DFT results

Q: What does r²SCAN+U give for the MnGe2F6(10-1) surface (P21/c) (terminated by F over F and F, from the bulk band edges)?
A: The ionisation energy is 6.5 eV.

Task: estimate the HSE06 result for the Ta2O5(110) surface (Pbam) (terminated by O over O and Ta, from the bulk band edges).
Answer: ionisation energy 8.4 eV